We ran PBEsol on the monoclinic MnCoPt2Ni2(001) surface [P2/m, #10] (12.7 Å film) and found that its surface energy is 1.65 J/m².
When Rb2ZrCl4Br2 [I4/m] is calculated with MACE-MPA-0 (machine-learned potential), the bulk modulus is 4 GPa.
We ran HSE06 on a (100) film of CaAuGa (about 8 Å thick (on the ordered crystal's own axes), with Ba for the outermost Ca) and found that its theoretical band gap is 0.00 eV.
We ran TM on the (010) facet of triclinic zinc metatitanate (ZnTiO3) [P-1, #2] (9.7 Å film) and found that its electron affinity is 3.76 eV.
We ran PBEsol+DMFT on monoclinic Mg5NiO6 [C2/m, #12] and found that its largest lasting moment of a d shell in the paramagnet is 1.883 μB and its largest instantaneous moment of a d shell is 1.913 μB.
We ran r2SCAN on neutral antisite Fe on the Au sublattice (Fe_Au) in tetragonal Sc2FeAu [P4/mmm, #123] (32-atom cell, from the pure elements) (remark: doubtful: the cells may be in different spin or electronic states, so their differences needn't come from the stated change) and found that its formation energy is 1.10 eV.
We ran r2SCAN on Ir-site Zr (Zr_Ir) in CuAu-type NbIr (1 in 16) and found that its lattice constant a is 2.886 Å, its lattice constant c is 3.878 Å, its mean distance from the doped site to its 12 nearest neighbours is 2.944 Å and its change in volume per atom is 2.011 %.
When V substituting for Cr in K2Cr2O7 [C2/c] (1 in 8) is calculated with TASK, the theoretical gap between filled and empty levels is 1.322 eV.
When the (110) surface of W4Mo5 [I4/mmm] (13.3 Å film) is calculated with r2SCAN, the surface energy is 3.19 J/m².
We ran optB88-vdW on the tetragonal ZrV4Ru5(110) surface [P4/mmm, #123] (4.2 Å film) (remark: doubtful) and found that its density of states within about 0.2 eV of the Fermi level is 1.129 states/eV per atom.
We ran LDA on Cu2SiO3 [Cmc21] and found that its mean electron effective mass is 0.77 electron masses.
When Zr-site Ta (Ta_Zr) (13-fold site) in tetragonal Zr4MoIn3 [P4/mmm, #123] (1 in 16) is calculated with HSE06, the substitution energy is 0.32 eV.
We ran PBEsol+D3(BJ) on triclinic Si2Sb2TeS5 [P1, #1] (remark: doubtful) and found that its mean electron effective mass is 0.58 electron masses.
When the cubic Nb2VMo(110) surface [F-43m, #216] (8.9 Å film) is calculated with HSEsol, the density of states within about 0.2 eV of the Fermi level is 0.832 states/eV per atom.
When Cd substituting for Al (12-fold site) in Mn2CoAl3 [P4/mmm] (1 in 12) is calculated with PBEsol, the lattice constant a is 2.775 Å, the lattice constant c is 9.763 Å, the mean distance from the doped site to its 12 nearest neighbours is 2.717 Å and the change in volume per atom is 2.378 %.
We ran PBEsol on the orthorhombic La3Ga3Ge(010) surface [Imm2, #44] (11.1 Å film) and found that its surface energy is 1.24 J/m².
We ran PET-OMat-S (machine-learned potential) on tetragonal LaAuZn2Ge [I4mm, #107] and found that its shear modulus (Hill average) is 33.36 GPa, its Young's modulus (Hill average) is 87.83 GPa, its elastic constant C11 is 119.3 GPa, its elastic constant C12 is 51.87 GPa, its elastic constant C13 is 66.97 GPa and its elastic constant C33 is 106.8 GPa.
We ran LDA on the hexagonal Nb2IrCo3(10-10) surface [P63/mmc, #194] (8.2 Å film) and found that its density of states within about 0.2 eV of the Fermi level is 1.297 states/eV per atom.
We ran r2SCAN+SOC on neutral antisite As on the Ir sublattice (As_Ir) in rhombohedral LaIrAs2 [R-3m, #166] (32-atom cell, from the pure elements) (remark: doubtful: it includes the strain energy of another functional's geometry) and found that its formation energy is 2.82 eV.
When Ta-site Re (Re_Ta) in A15 Ta3Au (1 in 24) is calculated with r2SCAN+rVV10, the substitution energy is 0.11 eV.
When tetragonal tantalum diarsenide (TaAs2) [I4/mmm, #139] is calculated with PET-OMat-S (machine-learned potential), the shear modulus (Hill average) is 81.25 GPa, the Young's modulus (Hill average) is 200.3 GPa, the elastic constant C11 is 243.0 GPa, the elastic constant C12 is 70.74 GPa, the elastic constant C13 is 76.52 GPa and the elastic constant C33 is 195.1 GPa.
We ran PBEsol on the (110) surface of RuCuAl2 [Fm-3m] (4.2 Å film) and found that its work function is 4.53 eV.
We ran SevenNet-0 (machine-learned potential) on the neutral O interstitial (O_i) in tetragonal Zr8CN7 [P4/mmm, #123] (32-atom cell, from the pure elements) and found that its formation energy is -0.31 eV.
When YFe4Sn6 [I-42m] is calculated with BEEF-vdW (remark: doubtful: it includes the strain energy of another functional's geometry), the formation energy is -0.06 eV per atom.
We ran rev-vdW-DF2 on a two-dimensional crystal of hexagonal In2TeSe [P63mc, #186] (1 layer) (remark: doubtful) and found that its ionization potential is 5.82 eV.
We ran LDA on the (110) surface of Hf2NiC [Cmcm] (16.4 Å film) and found that its density of states within about 0.2 eV of the Fermi level is 0.556 states/eV per atom.
When a two-dimensional crystal of monoclinic Pb2ZnO2Cl2 [C2/m, #12] (1 layer) is calculated with LDA (remark: doubtful: it includes the strain energy of another functional's geometry), the formation energy is -1.39 eV per atom.
We ran r2SCAN on O-site N (N_O) (next to 2 H) in monoclinic H2FePO5 [C2/c, #15] (5% N) (remark: not the ground state; doubtful: the cell isn't fully relaxed) and found that its theoretical widest gap near the Fermi level is 0.546 eV and its theoretical gap between filled and empty levels is 0.334 eV.
We ran r2SCAN on hexagonal Zr6RuSe2 [P-62m, #189] and found that its formation energy is -0.81 eV per atom.
We ran HSE06@PBE on the orthorhombic Zn3SSeTe(100) surface [Imm2, #44] (6.1 Å film) and found that its ionization potential is 5.83 eV.
We ran GW (G0W0@r2SCAN) on the orthorhombic Li9BiSb2(001) surface [Immm, #71] (6.9 Å film) and found that its theoretical smallest direct gap is 1.504 eV.
We ran r2SCAN+D4 on the monoclinic RbLiZnO2(100) surface [C2/m, #12] (14.3 Å film) and found that its ionization potential is 2.84 eV.